First-principles data

Calculations on PNO (I212121) with DFT-PBEsol yield a static dielectric constant κ of 6.
With DFT-r2SCAN, we obtain for CaIn2O4 (Fd-3m) (on the lattice of CaY2O4) a static dielectric constant κ of 12.
When Ti0.5Si0.5O2 (alloy) is measured, the static permittivity is 23 (sol-gel film calcined at 600 C, 0.5 kHz to 13 MHz, approximate). Calculations on orthorhombic titanium orthosilicate (Cmmm) with DFT-PBEsol (remark: doubtful: two programs disagree under PBEsol) yield a static dielectric constant κ of 129.
Calculations on monoclinic Al8 Ca1 Cd1 O14 (C2) (uniaxial strain ε = -0.75% along [010]) with DFT-PBEsol yield a static dielectric constant κ of 16.
Calculations on tetragonal As3 Cs2 Mg4 Na2 P1 (I4mm) (pressurized to 8 GPa) with DFT-PBEsol (remark: doubtful) yield a static dielectric constant κ of 13.
With DFT-PBEsol, we obtain for Na2TiSe3 (Imm2) (on the lattice of Ag2TiSe3) a static dielectric constant κ of 7.
With DFT-r2SCAN, we obtain for tetragonal Li1 S2 Y1 (I4_1/amd) a static dielectric constant κ of 22.
Experiment gives Sb2O5 (phase not stated) a static permittivity of 20 (anodic passive film on the metal). With DFT-r2SCAN, we obtain for orthorhombic diantimony pentoxide (Fdd2) (-1% (001) biaxial strain) a static dielectric constant κ of 9.
Calculations on MgSnSeO6 (P312) with DFT-PBEsol yield a static dielectric constant κ of 12.
Calculations on tetragonal Al1 K1 S2 (P-4m2) with DFT-PBEsol yield a static dielectric constant κ of 7.
With DFT-PBEsol, we obtain for orthorhombic Ge1 Li2 S2 Se2 Sr1 (Fmm2) a static dielectric constant κ of 11.
Calculations on CaZnO2 (P-4m2) with DFT-PBEsol yield a static dielectric constant κ of 11.
With DFT-PBEsol, we obtain for tetragonal Al1 As1 B2 P2 (I-4m2) (remark: doubtful) a static dielectric constant κ of 11.
Calculations on cubic lithium tetrathioantimonate (P-43m) with DFT-r2SCAN yield a static dielectric constant κ of 7.
With DFT-PBEsol, we obtain for monoclinic Ag3 Fr1 S2 (C2/m) a static dielectric constant κ of 7.
With DFT-r2SCAN, we obtain for monoclinic As1 Au1 K1 Rb1 (P2_1/m) (remark: doubtful) a static dielectric constant κ of 11.